* LuFe4B (space group P6/mmm): DFT-r2SCAN ρ$_{calc}$ 8.89 g/cm3, decomposition energy (negative if stable) 34 meV per atom, crystal binding energy relative to isolated atoms 5.05 eV atom⁻¹, density of states at the Fermi energy 0.36 per eV per atom
* Al2 Ba3 P4 (space group Pnma): DFT-HSE06 computed band-gap energy 2.02 eV